Computed values

| crystal | case | theory | remark | core-level C 1s binding energy (from the vacuum level of the adsorbate-free surface, calibrated to one measured line) [eV] |
|---|---|---|---|---|
| OH-terminated amorphous SiO2 (4.1 OH nm⁻²) | C atom (in a molecule with no bond to the surface; bonded to 3 H and C; C-C 1.50 Å; one of 2 alike) of intact adsorbed (2,4-dimethylpentadienyl)(ethylcyclopentadienyl)ruthenium, coverage 0.69 per nm² | HSE06 ΔSCF on r²SCAN+rVV10 geometries | its lab check passed, but had no case like this; one small patch, and a learned potential made the glass; the surface is metastable, as it has a lower form | 290.39 |